- perovskite SrTiO3:Al,Nb (1 Al_Ti + 1 Nb_Ti per 8 f.u.), unstressed, most stable arrangement identified, Pm space group: r2SCAN+rVV10 (remark: not checked against measurements) share of O in the valence band edge 0.97, share of Ti in the conduction band edge 0.78, share of Nb in the conduction band edge 0.15, share of O in the conduction band edge 0.05
- dissociative electron attachment to gas-phase CF2 yielding F⁻ and CF: r2SCAN-D4//ωB97X-D3(BJ) (remark: not checked against measurements) thermochemical threshold energy at 0 K 1.99 eV
- Mn_5/α-cristobalite SiO2(101) with 4.9 single Si–OH groups per nm², most stable configuration found, no reaction with the surface: r2SCAN+rVV10 (remark: this method missed its lab check; rests on an intact structure that is metastable against reacting with the surface; its magnetic state differs between methods) binding energy per atom against isolated adatoms (positive if bound) 1.01 eV, energy to detach one atom as an isolated adatom 1.60 eV, binding energy per atom against free atoms (positive if bound) 1.45 eV, energy to split into adsorbed clusters of 3 and 2 atoms 2.82 eV
- N_O in amorphous In-Ga oxide (In:Ga = 1:2), charge state 0, bond lengths N–Ga 1.93 and 1.94 Å, N–In 2.19 Å: r2SCAN meta-GGA (remark: a learned potential made the glass) Bader charge of that N -1.15 e
- gas-phase reaction Y(NEt2)3 + NH3 → Y(NH2)(NEt2)2 + HNEt2: PBE0-D3(BJ) magnitude of the transition state's imaginary frequency 1250 cm-1, N-H distance in the transition state (breaking bond) 1.275 Å, Y-N distance in the transition state (breaking bond) 2.364 Å, N-H distance in the transition state (forming bond) 1.364 Å, Y-N distance in the transition state (forming bond) 2.373 Å
- the gas-phase dissociation AlCl(NH2)2⁻ → Al(NH2)2 + Cl⁻: ωB97M-V//ωB97X-D3(BJ) (remark: not checked against measurements; the ion is at best metastable) dissociation energy at 0 K 1.65 eV
- amorphous InGaZnO4 of low density (4.75 g/cm³), O atom (bonded to 3 In; 3.28 Å from the defect) at interstitial H (charge -1; as a hydroxyl; nearest metals Zn at 2.4 Å, Zn at 2.4 Å, Zn at 2.5 Å, Zn at 2.5 Å and Ga at 2.6 Å): LAK on r2SCAN geometries (remark: such values missed their lab check; a learned potential made the glass; it may ionize in a larger cell; metals trap two of the electrons, and in HSE06 such forms are almost never as stable as charge +1) quadrupole coupling C_Q of ¹⁷O 3.60 MHz
- zircon-type ZrSiO4, point defect Li_i: r2SCAN with HSE06 band edges (remark: a lower state may be missing; a further charge may be stable) highest stable charge 1 e, lowest stable charge 0.00 e